Calculated properties

HSE06 gives InGaAl2N4 (P-42m) (+2.4% biaxial strain parallel to (110), zero out-of-plane strain) a computed bandgap energy of 2.72 eV.
r2SCAN+D3(BJ)-ATM gives Mg2Zn3HgO6 (C2) a m$_{h}$* (harmonic average over directions) of 1.080 m₀.
PET-MAD-S 1.6 (machine-learned potential) predicts that HgCdSSe (R3m) (remark: without LO-TO splitting) has a highest phonon wavenumber at q = 0 (without LO–TO splitting) of 253 1/cm.
BEEF-vdW predicts that Ti$_{2}$MoAu (Ama2) has a ΔH$_{f}$ of -0.19 eV per atom.
r²SCAN predicts that CsScS$_{2}$ (R-3m) has a computed bandgap energy of 2.01 eV.
MN12-SX gives hexagonal hafnium diboride (+1.5% uniaxial strain along [11-20]) a computed bandgap energy of 0.00 eV. Measurements on unstrained HfB2 (P6/mmm) find a band gap of 0 eV (a metal, no gap).
r²SCAN predicts that CdZn$_{3}$O$_{4}$ (Amm2) has a CBM effective mass of 0.16 m₀.
PET-OMat-S (machine-learned potential) gives Ga$_{2}$Al$_{4}$N$_{5}$P (P3m1) a polycrystalline shear modulus in the Voigt-Reuss-Hill approximation of 87.39 GPa, a modulus of elasticity (Hill average) of 219.8 GPa, an elastic modulus C$_{11}$ of 259.4 GPa, an elastic modulus C$_{12}$ of 87.19 GPa, an elastic modulus C$_{13}$ of 89.77 GPa and an elastic modulus C$_{33}$ of 311.5 GPa.